[LAK on r2SCAN geometries] InGaZnO4 (amorphous), Zn atom (neighbours O at 1.91, 1.91, 1.97 and 2.39 Å; nearest metal Ga at 2.84 Å; 2.69 Å from the defect) at an O vacancy (charge +2; the missing O was bonded to 1 In, 1 Ga and 1 Zn; nearest metals In at 2.2 Å, Ga at 2.4 Å, Zn at 2.7 Å, Zn at 2.8 Å and In at 3.2 Å) (remark: such values missed their lab check; a learned potential made the glass): ⁶⁷Zn quadrupole coupling C_Q (eQV_zz/h) = 40.8 MHz, asymmetry parameter η of the electric field gradient tensor = 0.50